Simulation summary

KNaH2 in R-3m, carriers: electrons, per-atom: 0.1; DFT-PBEsol; superconducting transition temperature at a doping of 0.1 electrons per atom 4.3 K; anisotropic T_c at a doping of 0.1 electrons per atom 6.3 K; λ at an electron doping of 0.1 e/atom 0.52; logarithmically averaged phonon energy ħω_log with 0.1 added electrons per atom 33 meV